First-principles data

cesium lead cobalt hydride (CsPbCoH6) (Cm, monoclinic) / r²SCANh / calculated band gap: 2.77 eV